DFT results

| Formula | Space group | System | Theory | Result |
|---|---|---|---|---|
| C₁₁H₁₄N₄O₂ | P1, triclinic | - | r²SCAN+rVV10 | splitting of the top two valence bands 0.09 eV |
| PbLiRbCl₄ | P2₁/m, monoclinic | - | r²SCAN+rVV10 | nearest-neighbour Li–Cl distance 2.28 Å; nearest-neighbour Pb–Cl distance 2.89 Å; nearest-neighbour Rb–Cl distance 3.17 Å |
| tantalum pentafluoride | Cc, monoclinic | - | r²SCAN+rVV10 | 5d orbital population per Ta atom (occupied states) 2.0; occupied Ta 5d band centre relative to the VBM -3.15 eV; 2p orbital population per F atom (occupied states) 5.5; occupied F 2p band centre relative to the VBM -1.77 eV |
| C₆H₁₈N₄O₄ | P2₁/c, monoclinic | - | r²SCAN+rVV10 | calculated bandgap 5.91 eV |
| LaMg2Zn2Sn2 | R-3m | 119Sn Mössbauer spectrum | DFT-r2SCAN | isomer shift (IS) at the Sn site relative to CaSnO₃ or SnO₂ 1.93 mm/s; quadrupole splitting (QS) at the Sn site 0.62 mm/s; V_zz at the Sn nucleus -7.48 ×10²¹ V/m²; Sn quadrupolar asymmetry parameter η_Q 0.00 |
| SrPdCuAs2 | P4/nmm | - | DFT-r2SCAN | wavelength of the reflectance dip 450 nm; minimum reflectance of the dip 25 % |
| FeMgSc₂C | P4/mmm, tetragonal | - | DFT-r2SCAN | average partial charge on scandium by Bader partitioning 1.41 e; average partial charge on iron by Bader partitioning -0.91 e; average partial charge on carbon by Bader partitioning -1.96 e |
| (C₄H₈N₁₀)Cl₂·2H₂O | P1̄, triclinic | - | r²SCAN+rVV10 | modulus of rigidity (G) 9.4 GPa; elastic modulus (E) 24.2 GPa; Poisson coefficient 0.29; density ρ 1.74 g/cc; bulk modulus 17.5 GPa; Ranganathan–Ostoja-Starzewski anisotropy index 9.1 |
| PdMn₂N | R3̄m, rhombohedral | - | DFT-r2SCAN | largest magnetic moment from the spin density integrated over an atomic sphere 3.40 μB |
| AuBa₄ | I4₁/amd, tetragonal | - | DFT-r2SCAN | nearest-neighbour Ba–Au distance 3.21 Å |
| NiTiSnS3 | P21/m | - | DFT-r2SCAN | V_zz at the Ni nucleus 1.74 ×10²¹ V/m²; Ni quadrupolar asymmetry parameter η_Q 0.16; size of the Ni NMR quadrupolar coupling C_Q 6.83 MHz; highest Ni NQR frequency 3.43 MHz; V_zz at the Ti nucleus -1.90 ×10²¹ V/m²; Ti quadrupolar asymmetry parameter η_Q 0.35 |
| SnCs₂As₂ | Ibam, orthorhombic | - | r²SCAN+rVV10 | average partial charge on cesium by Bader partitioning 0.74 e; average partial charge on tin by Bader partitioning 0.70 e; average partial charge on arsenic by Bader partitioning -1.09 e |
| Co₃Ti₂Mg | P4/mmm, tetragonal | - | DFT-r2SCAN | magnetization 0.21 T; P(E_F) 40 % |
| Rb₃O₄F | Immm, orthorhombic | - | DFT-r2SCAN | valence band effective density of states N_v at 300 K 3.5e+20 per cm³; separation of the two highest valence bands in the VBM spin channel 0.11 eV; splitting between the highest spin-up and highest spin-down valence states 0.57 eV |
| Al₂Ga₉Zn | P4/mmm, tetragonal | - | DFT-r2SCAN | maximum ρλ over the transport axes 6.49 ×10⁻¹⁶ Ω m² |
| Ti₅CoSe₁₀ | P1̄, triclinic | - | DFT-HSE06 | calculated bandgap 0.06 eV |